Formula & Symmetry & Case & Method & Result \\
\hline
BaCuSn$_3$ & I4mm, #107 & -0.5% isotropic strain within the (100) plane & r2SCAN & DOS within ~0.2 eV of E$_F$ 0.243 states/eV per atom; E$_{strain}$ 0.334 meV per atom; mean in-plane stress σ$_∥$ (positive = tensile) -0.363 GPa \\
MnPtNi$_2$ & P4/mmm, #123 & - & PBEsol & DOS within ~0.2 eV of E$_F$ 1.049 states/eV per atom; average Fermi velocity 2.777 10⁵ m/s; electron spin polarization in an energy window around E$_F$ 18.22 %; Voigt–Reuss–Hill shear modulus 104.3 GPa; E$_{VRH}$ 269.6 GPa; C11 305.5 GPa \\